Calculated properties

According to ωB97M-V//ωB97X-D3(BJ), the bimolecular gas-phase exchange HfI4 + Zn(C2H5)2 → Hf(C2H5)I3 + Zn(C2H5)I (remark: not checked against measurements) has a ΔHr(T = 298 K) of -14.7 kJ/mol, a Gibbs free energy of reaction at 100 °C and 1 bar of -21.8 kJ/mol, a Gibbs free energy of reaction at 200 °C and 1 bar of -24.2 kJ/mol, a Gibbs free energy of reaction at 300 °C and 1 bar of -26.6 kJ/mol and a Gibbs free energy of reaction at 400 °C and 1 bar of -29.2 kJ/mol.
At the LAK on r²SCAN geometries level, an O atom (bonded to 2 In and 1 Ga; 2.21 Å from the defect) at an O vacancy holding two H (charge +2; as one H on metal and a hydroxyl; the missing O was bonded to 2 In and 2 Ga; nearest metals Ga at 1.8 Å, In at 2.4 Å, Ga at 2.4 Å, In at 2.4 Å and Ga at 3.4 Å) in In-Ga-O in the amorphous phase (In:Ga at. ratio 3:1) (remark: such values missed their lab check; a learned potential made the glass) shows a ¹⁷O quadrupole coupling C_Q (eQV_zz/h) of 6.14 MHz.
At the HSE06 level, tetragonal (P42/nmc) HfO2 co-doped with 6.25 at.% Y and 3.12 at.% W (cation basis) (stress-free, one quasi-random Hf29Y2WO64 cell) (remark: not checked against measurements; the tetragonal cell is distorted, and is tetragonal only on average) shows a mean electronic dielectric constant of 4.43.
At the r²SCAN-D4/SMD//B3LYP-D4 level, Si-N bond breaking by aqueous NH4⁺/HF2⁻ etchant in the Si nitride model cluster SiH(OH)2-NHSiH3 (3 further explicit waters, etchant at 1 mol/L, its parts already together, associative path) (remark: this method missed its lab check) shows a Gibbs free energy of the product complex relative to the separated reactants at 25 °C of -30.3 kJ/mol.
At the B3LYP-D4/C-PCM level, the second transition state in the aqueous cleavage of the Zr-O bond of ZrF3-OZr(OH)3 (a cluster model of ZrO2) by H3PO4 (3 further explicit waters, etchant at 1 mol/L, a path on which the metal first binds the new group; at this point: H transfer) shows a Zr–O distance to the leaving group of 2.167 Å and a magnitude of the imaginary wavenumber of 974 cm-1.
At the r²SCAN with half a core hole level, an O atom (neighbours Ga at 1.85 Å (which has 4 O), In at 2.07 Å (6 O), In at 2.14 Å (6 O)) in amorphous indium gallium zinc oxide with an atomic ratio of In:Ga:Zn = 3:1:1 (defect-free, quenched sample 5, 1 eV broadening, energy scale calibrated to ZnO's measured peak) (remark: not checked against measurements; a learned potential made the glass) shows an O K-edge absorption cross section at the 1st of 2 peaks of 1.32 Mb and an O K-edge absorption cross section at the 2nd of 2 peaks of 1.12 Mb.
At the harmonic transition-state theory on r²SCAN+rVV10//rev-vdW-DF2 level, the reaction HCHO* → HCO* + H* on Mo(110) precovered with 4.5 N(CH3)2 per nm² (1.12 nm² cell) (remark: the same calculation in rev-vdW-DF2 missed its lab check on clean surfaces' barriers; the layer rearranges into a higher form than its reference, and a lower one may exist; any barrier to entering the layer is left out) shows a decadic logarithm of the reactive sticking coefficient at 300 °C in the absence of blocking by the layer of 0.0.
According to BEEF-vdW on rescaled rev-vdW-DF2 geometries, oxygen in-diffusion at W(110) (the most weakly bound atom of an adsorbed layer of 10.5 O atoms/nm² (6 per cell), with the others left on the surface, from its most stable site up to 2.15 Å deep to that 2.15 to 4.3 Å deep) (remark: not checked against measurements; not the effective barrier, as the route passes a lower minimum that would trap the atom) has an ETS − EIS without zero-point energy of 1.58 eV.
According to RPBE//rev-vdW-DF2, the reaction Ru(acac)3* → Ru(CH3C(O)CHC(CH2)O)(acac)2* + H* on Ru(10-15) precovered with 5.9 O per nm² (1.69 nm² cell, acac: acetylacetonate) (remark: the layer rearranges into a higher form than its reference, and a lower one may exist; the search may have missed a lower arrangement of the layer; the reactant is unbound in this method, so this means little) has a transition-state energy relative to the adsorbed reactant of 0.70 eV.
According to r²SCAN+rVV10 + harmonic transition-state theory on rescaled rev-vdW-DF2 geometries and vibrations, inward diffusion of N at the Rh(100) surface (the most weakly bound atom of an adsorbed layer of 5.2 N atoms/nm² (3 per cell), with the others left on the surface, from its most stable site up to 2.15 Å deep to that 2.15 to 4.3 Å deep) (remark: not checked against measurements) has a decadic logarithm of the 200 °C rate coefficient in s⁻¹ of -8.0, a decadic logarithm of the 300 °C rate coefficient in s⁻¹ of -4.3 and a decadic logarithm of the 400 °C rate coefficient in s⁻¹ of -1.7.
At the DLPNO-CCSD(T)/CBS//B3LYP-D4 plus ωB97M-V/SMD solvation level, the aqueous oxidation of the Si-H bond of SiH2(CH3)-H (a cluster model of hydrogen-rich SiC or SiCO) by HO2⁻ (3 further explicit waters, etchant at 1 mol/L, multistep oxidation) (remark: this method missed its lab check; the change with temperature is unreliable) shows a log10 of the pseudo-first-order Eyring rate constant per bond in s⁻¹ at 80 °C and 1 mol/L etchant of 0.6.
At the CCSD(T)//ωB97X-D3(BJ) level, the gas-phase ion-pair formation e⁻ + SiMe3(NMe2) → SiMe3⁻ + NMe2⁺ (rearranged) + e⁻ (remark: not checked against measurements) shows a 0 K thermochemical limit for the reaction of 8.94 eV.
At the HSE06 level, the complex formed by a C vacancy and a Ge-for-Si substitution (V_{C}–Ge_{Si}) in 4H-SiC (in its lowest form at each charge) (remark: not checked against measurements) shows a lowest of the three principal elastic dipole components, charge +2, Fermi level pinned to the VBM (positive = lattice dilation) of -1.1 eV, an intermediate principal value of the force dipole tensor (elastic dipole, positive for dilation of the crystal) in the +2 charge state, EF at the valence band top of 3.0 eV and a maximum principal elastic dipole, charge +2, EF − E_VBM = 0 (positive for expansion) of 6.2 eV.
According to ωB97M-V//ωB97X-D3(BJ), gaseous MoCl(NCMe)2 (name: bis(acetonitrile)chloromolybdenum) (remark: not checked against measurements; the ion may have a lower form) has an EA_ad of 1.44 eV.
According to r2SCAN, a Ga atom (bonded to 4 O; to 5 O without the defect; 2.33 Å from the defect) at an O vacancy with two H 3.5 and 4.1 Å away (charge 0; as two H on metals; the missing O was bonded to 1 In and 2 Ga; the metals nearest to the vacant site are Ga at 2.0 Å, In at 2.0 Å, Ga at 2.3 Å, In at 3.0 Å and In at 3.5 Å) in In-Ga-O in the amorphous phase (In:Ga at. ratio 1:2) (remark: such values missed their lab check; a learned potential made the glass) has a C_Q(⁷¹Ga) of 27.3 MHz and an EFG asymmetry parameter η of 0.34.
At the PBEsol level, Ta diffusion in fcc Cu along the Σ3 (111) symmetric tilt grain boundary with tilt axis [1-10] (remark: the same calculation in r2SCAN missed its lab check) shows a substitutional tantalum energy relative to the most stable tantalum state there of 0.00 eV and an energy of the Ta_Cu–V_Cu pair relative to the most stable Ta state there of 1.17 eV.